{"compound": "Mg5ZnO6", "space_group": "C2/m", "system": "+4.5% shear strain between [001] and [010]", "method": "PET-OMAD-S (machine-learned potential)", "energy difference ΔE with respect to the unstrained lattice [meV per atom]": 5.130, "shear component of the stress tensor [GPa]": 3.882}